* diamond cubic Si, substitutional Sc (Sc_Si), net spin 0 μB at charge +1 and 1 μB at charge 0, in a metastable form at charge +1: DD-r2SCAN (remark: one charge would lose its carrier to a band; from an extrapolated curve; such values missed their lab check) relaxation energy in charge state +1, from the equilibrium geometry of charge state 0 0.25 eV, S (q = +1, from the q = 0 geometry) 20
* the gas-phase dissociative ionization e⁻ + SiF2(SMe) → SiF2 + SMe⁺ + 2 e⁻: PBE0-D3(BJ)//ωB97X-D3(BJ) (remark: not checked against measurements) 0 K thermochemical threshold energy 10.92 eV